Computed values

With HSE06, we obtain for the (010) surface of ScIn4N5 in Cm (3.5 Å film) an ionization potential (IP) of 5.2 eV.
Calculations on a sheet of BiIn3Te6 in P21/m (2 layers) with HSE06+D3(BJ) yield an ionization potential (IP) of 4.7 eV.
Calculations on the (010) face of orthorhombic As1 Ga3 N1 P1 in Imm2 (3.7 Å film) with r2SCAN yield an ionization potential (IP) of 4.9 eV.
With HSE06+D3, we obtain for a freestanding sheet of trigonal S6 Sn2 Te1 in P-31m (4 layers) an ionization potential (IP) of 6.3 eV.
With HSE06, we obtain for the (11-20) surface of MgBiO3 in R-3 (11.1 Å film) an ionization potential (IP) of 6.6 eV.
With HSE03, we obtain for the (010) face of monoclinic Al2 As3 In1 in Cc (12.3 Å film) an ionization potential (IP) of 5.5 eV.
With HLE17, we obtain for the (010) face of monoclinic Br1 Cl1 H1 Tl1 in Cm (12.5 Å film) an ionization potential (IP) of 7.2 eV.
Calculations on the (110) face of orthorhombic Bi2 O6 Se1 in Ccce (10.7 Å film) with r2SCAN+D3(BJ)-ATM yield an ionization potential (IP) of 6.8 eV.
Calculations on the (100) surface of LuAgTe2 in P-421m (6.9 Å film) with HSE06 yield an ionization potential (IP) of 6.0 eV.
Calculations on the (0001) face of trigonal Ag2 S2 Sr1 in P-3m1 (13.8 Å film) with HLE17 yield an ionization potential (IP) of 5.8 eV.
With HSE12, we obtain for a freestanding sheet of trigonal Cl1 Sb1 Se1 in P3m1 (3 layers) (remark: doubtful) an ionization potential (IP) of 4.6 eV.
With vdW-DF3-opt2, we obtain for the (010) face of orthorhombic Al1 In2 Sb3 in Imm2 (6.8 Å film) an ionization potential (IP) of 4.9 eV.
Calculations on a sheet of MgTeMoO6 with HSE06 yield an ionization potential (IP) of 8.8 eV.
With HSE06, we obtain for the (010) face of orthorhombic Mn2 O8 W1 Zr1 in Cmmm (10.5 Å film) (remark: not the ground state) an ionization potential (IP) of 7.5 eV.
Calculations on the (001) surface of FrGaS2 in C2/c (8.2 Å film) with TASK yield an ionization potential (IP) of 5.4 eV.
With PBEsol, we obtain for the (010) face of orthorhombic ordered MgS<sub>0.5</sub>Se<sub>0.5</sub> in Pmmn (10.6 Å film) an ionization potential (IP) of 5.1 eV.